Simulation summary

Compound & Space group & Functional & Modulus of rigidity [GPa] & Young's modulus (Y) [GPa] \\
\hline
Ir₂TmB & P6₂22 & DFT (PBE) & 28.6 & 82 \\
Y2ScB4N & R3m & DFT (r2SCAN) & 157 & 362 \\
Gd2MgGe2 & P4/mbm & DFT (PBE) & 51 & 123 \\
Zn₂EuAs₂ & P3̄m1 & DFT (r2SCAN) & 37.8 & 95 \\